{"formula": "GaBP2", "sg": "R3m", "case": "+1.6% biaxial strain in the (0001) plane", "xc": "PET-OMat-S (machine-learned potential)", "remark": "without LO-TO splitting", "top optical phonon [cm⁻¹]": 710}
{"formula": "rock salt InTe", "case": "pressure: 3 GPa", "xc": "PBE+D3(BJ)", "remark": "without LO-TO splitting", "top optical phonon [cm⁻¹]": 107}
{"formula": "beta-SnSe", "sg": "Cmcm", "case": "+2% biaxial strain in the (010) plane", "xc": "rev-vdW-DF2", "remark": "without LO-TO splitting", "top optical phonon [cm⁻¹]": 164}
{"formula": "KLiNb₂O₆", "sg": "#155", "xc": "SevenNet-0 (machine-learned potential)", "remark": "without LO-TO splitting", "top optical phonon [cm⁻¹]": 861}